First-principles data

According to r²SCAN+rVV10, the band of the bend of OH bonded to Si (mixed with the rock of CH3 bonded to C; rock of CH2 bonded to C and N; the higher in wavenumber of 2 such; 2 modes per cell) at the reacting site after the step O-H* + SiMe3(NEt2) → O-SiMe2(NEt2)* + CH4 on a-SiO₂ surface at a coverage of 4.1 OH/nm² (1.5 nm² supercell) (remark: one small patch, and a learned potential made the glass; the product may have lower forms) has a weight of the assigned motion in the band of 39 %.